{"compound": "YZnPO", "space_group": "R-3m", "method": "DFT-r2SCAN", "bulk elastic modulus [GPa]": 108}
{"compound": "orthorhombic Hf₈MnTe₆", "space_group": "Pmmn, no. 59", "method": "DFT-r2SCAN", "bulk elastic modulus [GPa]": 64}
{"compound": "triclinic Ag₅Cl₇", "space_group": "P1̄, no. 2", "method": "r2SCAN+rVV10", "bulk elastic modulus [GPa]": 45}
{"compound": "monoclinic AgGaSeTe", "space_group": "Cc, no. 9", "method": "DFT-r2SCAN", "bulk elastic modulus [GPa]": 51}
{"compound": "rhombohedral Ac₆O₁₂Os", "space_group": "R3̄, no. 148", "method": "DFT-r2SCAN", "bulk elastic modulus [GPa]": 116}
{"compound": "monoclinic AsFeTe", "space_group": "P2₁/c, no. 14", "method": "r2SCAN+rVV10", "bulk elastic modulus [GPa]": 123}
{"compound": "monoclinic Dy₃Ge₄Sm₂", "space_group": "P2₁/c, no. 14", "method": "DFT-r2SCAN", "bulk elastic modulus [GPa]": 76}
{"compound": "Ti3ON", "space_group": "C2/m", "method": "DFT-r2SCAN", "bulk elastic modulus [GPa]": 208}
{"compound": "rhombohedral Al₂N₃Ti₅", "space_group": "R3̄m, no. 166", "method": "DFT-r2SCAN", "bulk elastic modulus [GPa]": 182}
{"compound": "monoclinic C₃Ti₅V", "space_group": "C2/m, no. 12", "method": "DFT-r2SCAN", "bulk elastic modulus [GPa]": 154}
{"compound": "monoclinic S₂Si", "space_group": "P2₁/c, no. 14", "method": "r2SCAN+rVV10", "bulk elastic modulus [GPa]": 16}
{"compound": "cubic Al₇Cr", "space_group": "Fm3̄m, no. 225", "method": "DFT-r2SCAN", "bulk elastic modulus [GPa]": 96}
{"compound": "hexagonal MoRu₃", "space_group": "P6̄m2, no. 187", "method": "DFT-r2SCAN", "bulk elastic modulus [GPa]": 315}
{"compound": "monoclinic Cu₂HgS₂SnTe₂", "space_group": "C2, no. 5", "method": "r2SCAN+rVV10", "bulk elastic modulus [GPa]": 61}
{"compound": "rhombohedral SbSe₃Y₄", "space_group": "R3̄m, no. 166", "method": "DFT-r2SCAN", "bulk elastic modulus [GPa]": 77}
{"compound": "triclinic AlCa₁₀NbO₅₀Si₁₀Ti₈", "space_group": "P1̄, no. 2", "method": "r2SCAN+rVV10", "bulk elastic modulus [GPa]": 138}
{"compound": "rhombohedral CaO₆Pb₂Ru", "space_group": "R3̄, no. 148", "method": "DFT-r2SCAN", "bulk elastic modulus [GPa]": 105}
{"compound": "orthorhombic SbSe₂", "space_group": "Cmc2₁, no. 36", "method": "r2SCAN+rVV10", "bulk elastic modulus [GPa]": 26}
{"compound": "monoclinic AsCu₃SSe₃", "space_group": "Cm, no. 8", "method": "DFT-r2SCAN", "bulk elastic modulus [GPa]": 71}
{"compound": "orthorhombic C₂OTh₃", "space_group": "Immm, no. 71", "method": "DFT-r2SCAN", "bulk elastic modulus [GPa]": 156}
{"compound": "hexagonal Al₂BaO₄", "space_group": "P6₃, no. 173", "method": "r2SCAN+rVV10", "bulk elastic modulus [GPa]": 94}
{"compound": "tetragonal Cu₂Si₂Y", "space_group": "I4/mmm, no. 139", "method": "r2SCAN+rVV10", "bulk elastic modulus [GPa]": 128}
{"compound": "La6N5", "space_group": "C2/m", "method": "DFT-r2SCAN", "bulk elastic modulus [GPa]": 92}
{"compound": "orthorhombic perovskite GaHoO₃", "method": "DFT-r2SCAN", "bulk elastic modulus [GPa]": 206}
{"compound": "tetragonal ordered CdSn₀.₅Ge₀.₅P₂", "space_group": "I4̄, no. 82", "method": "r2SCAN+rVV10", "bulk elastic modulus [GPa]": 72}
{"compound": "orthorhombic ordered Mg₀.₅Hg₀.₂₅Zn₀.₂₅S", "space_group": "Pmn2₁, no. 31", "method": "DFT-r2SCAN", "bulk elastic modulus [GPa]": 63}
{"compound": "trigonal Au₂Ga₂In", "space_group": "P3̄m1, no. 164", "method": "r2SCAN+rVV10", "bulk elastic modulus [GPa]": 82}
{"compound": "Ba4SnSb", "space_group": "I41/amd", "method": "r2SCAN+rVV10", "bulk elastic modulus [GPa]": 24}
{"compound": "K2MoO4", "space_group": "C2/m", "method": "DFT-r2SCAN", "bulk elastic modulus [GPa]": 33}
{"compound": "tetragonal ordered In₀.₅Al₀.₅Se", "space_group": "I4/mcm, no. 140", "method": "DFT-r2SCAN", "bulk elastic modulus [GPa]": 34}
{"compound": "orthorhombic PdS2", "space_group": "Pbca", "method": "r2SCAN+rVV10", "bulk elastic modulus [GPa]": 53}
{"compound": "orthorhombic GaS₃Y", "space_group": "Cmc2₁, no. 36", "method": "r2SCAN+rVV10", "bulk elastic modulus [GPa]": 35}